Computed values

orthorhombic AuLa (Pnma, #62)
functional: rMS-RPBEl
remark: doubtful: it includes the strain energy of another functional's geometry
E_form: -0.9 eV atom⁻¹

Rh4Co5 (I4/mmm)
functional: PBEsol
E_form: 0.1 eV atom⁻¹

ScZn2 (P6/mmm)
functional: r²SCAN
E_form: -0.4 eV atom⁻¹

hexagonal NiY2As2 (P63/mmc, #194)
functional: PET-OMat-S (machine-learned potential)
E_form: -1.3 eV atom⁻¹

Ga4AlPSb4 (R3m)
functional: PET-OMAD-S (machine-learned potential)
E_form: -0.1 eV atom⁻¹

tetragonal Rh2DySi2 (I4/mmm, #139)
functional: r²SCAN
E_form: -1.2 eV atom⁻¹

LaC8 (P6/mmm)
functional: r²SCAN
E_form: -0.2 eV atom⁻¹

monoclinic ordered BaSn0.5Ge0.5O3 (P21, #4)
functional: SevenNet-0+D3(BJ) (machine-learned potential)
E_form: -2.3 eV atom⁻¹